DFT results

adsorbate-free Co (0001) facet, N atom (in C6H18N3Ti; bonded to 2 C and Ti; one of 2 alike) of the adsorbed product of the step Ti(NMe2)4 → Ti(NMe2)3* + NMe2*, coverage 1.19 per nm² by r²SCAN ΔSCF on r²SCAN+rVV10 geometries (remark: not checked against measurements; the product may have lower forms) -> initial-state part of the N 1s shift (relative to N bonded to 2 C and Ti in gaseous Ti(NMe2)4, after adding the adsorbate-free surface's work function) 1.94 eV